Computed values

BaTiPCl (R3m)
functional: PW91
volume: 24.3 Å³/atom

ordered Ge0.5Sn0.5O2 (Pmn2_1)
functional: rigid-ion Morse (force field)
volume: 10.6 Å³/atom

BaMn2Sb2 (I4/mmm), -2.4% uniaxial strain along [110]
functional: MACE-MPA-0 (machine-learned potential)
remark: not the ground state
volume: 26.0 Å³/atom

LaScB2O6 (R-3)
functional: MACE-MPA-0 (machine-learned potential)
volume: 12.0 Å³/atom